DFT results

LiTl₃Ga₃Bi (P4mm) | r2SCAN (remark: doubtful: it includes the strain energy of another functional's geometry) | formation energy: 0.00 eV per atom
Sn₄SSe₂Te (C2/m) | PBEsol | formation energy: -0.39 eV per atom
SnO₂ (P3₂21) | r2SCAN (remark: doubtful: it includes the strain energy of another functional's geometry) | formation energy: -1.50 eV per atom; vs expt.: SnO2 (P42/mnm): formation enthalpy = -577.6 kJ/mol (298 K)
Li2InAlS4 (I-4) | PBEsol | formation energy: -1.12 eV per atom